At the WC level, a neutral Cl vacancy in a sheet of LuInAsCl (36-atom cell) (remark: doubtful) shows a conduction band minimum below the vacuum level of 3.3 eV.
At the PBE level, EuGe2-type BaSi2 shows an average DOS within approximately ±0.4 eV of the Fermi level of 0.330 states/eV per atom.
At the r2SCAN level, a two-dimensional (2D) nanosheet of ordered Sn0.5Ge0.5S0.5Se1.5 (remark: doubtful) shows an E_vac − E_VBM of 6.1 eV.
According to PBEsol, TiW2(100) in #69 (6.3 Å thin film) has a workfunction of 3.9 eV.
According to HSE03, NaCrS2(11-20) in #164 (7.0 Å thin film) has a calculated bandgap energy of 1.2 eV.
At the MACE-MPA-0 (machine-learned potential) level, a neutral O vacancy (next to 2 Ge and 1 Sn) in SnGe2SiO8 in C2/m (36-atom cell, from the pure elements) shows a formation enthalpy of 4.4 eV.
At the PBE level, NaInH2O2 in C2 shows a mean atomic volume of 13 Å³ per atom.
According to PBEsol, AgCuSn in #139 has a second-order elastic constant C33 of 164.1 GPa, a second-order elastic constant C44 of 9.85 GPa, a νH of 0.398, a polycrystalline longitudinal sound velocity of 3.580 km/s, a vt (polycrystal) of 1.475 km/s and a Debye temperature from elastic constants of 190.2 K.
At the PBE level, TiVO4(100) in #31 (5.8 Å thin film) shows a mean distance to the closest neighbouring atom of 1.773 Å, a separation of the film's two opposite outermost atomic planes of 4.693 Å and a min. internuclear distance of 1.737 Å.
At the MACE-MPA-0 (machine-learned potential) level, K2AlBZrO6 in #160 shows a Voigt–Reuss–Hill shear modulus of 20.88 GPa, a polycrystalline Young's modulus (Hill) of 53.75 GPa, an ω_max(Γ) of the simulation cell of 1073 1/cm and a νH of 0.287.
According to r2SCAN, the (0001) surface of Nb2WMo2 in R-3m (4.6 Å film) has a workfunction of 3.5 eV.
At the PBEsol level, the (11-20) surface of wurtzite AlP in P63mc (5.8 Å film) shows an E_surf of 1.0 J/m^2.
At the PBE level, ScTiCN in #160 shows an average DOS within approximately ±0.2 eV of the Fermi level of 0.111 states/eV per atom.
As measured, ZnO (phase not stated) has a band gap of 3.4 eV (bulk, experimental value). According to RPBE+D3, rock-salt ZnO in Fm-3m has a calculated largest gap near EF of 0.983 eV and a calculated energy gap between occupied and unoccupied states of 0.983 eV.
According to LDA, GeSiN2O in #4 has a calculated bandgap energy of 3.6 eV.
At the r2SCAN level, NbTiO4(010) in #65 (6.8 Å thin film) shows a workfunction of 4.0 eV.
According to PBE+D3, ordered In0.5Al1.5O3 in #146 (remark: doubtful: it includes the strain energy of another functional's geometry) has a ΔEf of -2.8 eV atom⁻¹.
According to PBE, Rh in Fm-3m has an average DOS within approximately ±0.4 eV of the Fermi level of 1.377 states/eV per atom.
At the PBE+D3(BJ) level, Se substituting for Br (site 2 of 4) in HfZrBr8 in P2 (1 in 32) shows a total spin magnetic moment of the cell of 1 μB and a largest atomic spin magnetic moment of 0.455 μB.
According to HSE06@PBE, SrLaGaO4(100) in #107 (9.6 Å thin film) has a calculated smallest valence-to-conduction band gap at the same k-point of 4.117 eV.
According to PBE, ordered GaP0.25As0.5Sb0.25 in #6 (-2.4% biaxial strain in the (001) plane, indexed on the ordered cell) has a lattice parameter a of 5.659 Å, a cell length b of 4.003 Å and a c of 8.331 Å.
At the PBE0@PBE level, ordered Mg0.5Cd0.5S0.5Se0.5(11-20) in #156 (8.3 Å thin film) shows a conduction band minimum below the vacuum level of 3.3 eV.
At the MACE-MPA-0 (machine-learned potential) level, SnPb5O8 in #94 shows a bulk modulus B0 of 45 GPa.
At the PBEsol level, a neutral arsenic vacancy (V_As) in In3P2As in #156 (24 atoms per supercell) shows a mean outward relaxation of the nearest neighbours around the defect of -0.192 Å and a maximum atomic displacement in the host lattice of 0.338 Å.
At the rev-vdW-DF2 level, a neutral tungsten vacancy (V_W) (site 2 of 2) in ordered W0.75Mo0.25Te2 in #187 (36 atoms per supercell) shows a mean outward relaxation of the nearest neighbours around the defect of -0.070 Å and a maximum atomic displacement in the host lattice of 0.073 Å.
According to rev-vdW-DF2, W9Ge6Si10Sb2 in Cm (middle pair) has an average DOS within approximately ±0.4 eV of the Fermi level of 0.254 states/eV per atom.
At the PBE+D3(BJ) level, RbNaHI(110) in #99 (6.1 Å thin film) shows an E_vac − E_VBM of 4.6 eV.
At the LDA level, spinel Y2CdSe4 (remark: doubtful: it includes the strain energy of another functional's geometry) shows a ΔEf of -1.5 eV atom⁻¹.
At the PET-OMat-S (machine-learned potential) level, SnSi2Ge3 in #44 shows a min. optical phonon freq. at Γ (imag. as negative) of 65.72 1/cm.
According to PBE, hcp Cu(10-11) in #194 (9.8 Å thin film) has a mean distance to the closest neighbouring atom of 2.539 Å, a separation of the film's two opposite outermost atomic planes of 8.062 Å and a min. internuclear distance of 2.523 Å.
At the PBE0@PBE level, a sheet of WSSe in P-3m1 (4 layers) shows an E_vac − E_VBM of 5.1 eV.
According to PBE+D3(BJ), a sheet of WMoS4 in Pmma (1 layer) has an E_vac − E_VBM of 5.8 eV.